We ran PBEsol on Au2SnSb (R-3m) (-1.5% biaxial strain in the (11-20) plane) and found that its frequency of the lowest Γ-point optical mode (negative values denote imaginary frequencies) is 78.14 cm^-1. We ran PBEsol on V₂MoCr (F4̄3m) (+3% equibiaxial strain in (001)) and found that its frequency of the lowest Γ-point optical mode (negative values denote imaginary frequencies) is 225.6 cm^-1. We ran PET-OMat-S (machine-learned potential) on Zn5Ge (C2/m) (on the lattice of Pd5Ge) and found that its frequency of the lowest Γ-point optical mode (negative values denote imaginary frequencies) is -53.71 cm^-1. We ran PBE0-1/3 on Na₂InGaSe₄ (I4̄) and found that its frequency of the lowest Γ-point optical mode (negative values denote imaginary frequencies) is 55.89 cm^-1. When MgCd₄O₅ (I4̄) ([001] axis strained uniaxially by -0.75%) is calculated with MACE-MPA-0 (machine-learned potential), the frequency of the lowest Γ-point optical mode (negative values denote imaginary frequencies) is 80.25 cm^-1. When Mo₂Ag₂Cu (I4mm) is calculated with HSE06, the frequency of the lowest Γ-point optical mode (negative values denote imaginary frequencies) is 76.63 cm^-1. When CsNO₃ (Pmmn) (+2% biaxial strain parallel to (100), zero out-of-plane strain) is calculated with r2SCAN, the frequency of the lowest Γ-point optical mode (negative values denote imaginary frequencies) is 42.35 cm^-1, the orientationally averaged electronic relative permittivity εr,∞ is 2.344 and the n∞ (orientational average) is 1.531. Experiment gives unstrained CsNO3 (hexagonal, P31) a refractive index of 1.55. We ran PBEsol on InSiCN (P3m1) and found that its frequency of the lowest Γ-point optical mode (negative values denote imaginary frequencies) is 156.3 cm^-1, its orientationally averaged electronic relative permittivity εr,∞ is 7.291 and its n∞ (orientational average) is 2.700. When ScIn₂AlN₄ (Cmmm) is calculated with SevenNet-0 (machine-learned potential), the frequency of the lowest Γ-point optical mode (negative values denote imaginary frequencies) is -160.9 cm^-1. When RbBiIn₂Cl₆ (R3) is calculated with r2SCAN (remark: doubtful: it relaxed to a cell whose proportions differ from the given one's by over 8%), the frequency of the lowest Γ-point optical mode (negative values denote imaginary frequencies) is 28.87 cm^-1. When LaAs2 (P21/m) is calculated with MACE-MPA-0 (machine-learned potential), the frequency of the lowest Γ-point optical mode (negative values denote imaginary frequencies) is -104.3 cm^-1. We ran r2SCAN on LiLa₂AuO₂Se₂ (P4̄m2) and found that its frequency of the lowest Γ-point optical mode (negative values denote imaginary frequencies) is 19.15 cm^-1, its orientationally averaged electronic relative permittivity εr,∞ is 6.831 and its n∞ (orientational average) is 2.614. We ran r2SCAN on IrNiCu (I4mm) (same cell size and shape as CoNiCu) and found that its frequency of the lowest Γ-point optical mode (negative values denote imaginary frequencies) is 158.6 cm^-1. When GaAl3Sb3As (Pmm2) (+1.5% biaxial strain in the (100) plane, other dimensions held) is calculated with HSE06, the frequency of the lowest Γ-point optical mode (negative values denote imaginary frequencies) is 66.80 cm^-1. We ran PET-OMat-S (machine-learned potential) on CaInVF6 (P312) (-0.75% uniaxial strain along [0001]) and found that its frequency of the lowest Γ-point optical mode (negative values denote imaginary frequencies) is 59.17 cm^-1. When Mn₄Pd₃Ni (P4/mmm) is calculated with r2SCAN, the frequency of the lowest Γ-point optical mode (negative values denote imaginary frequencies) is 76.36 cm^-1.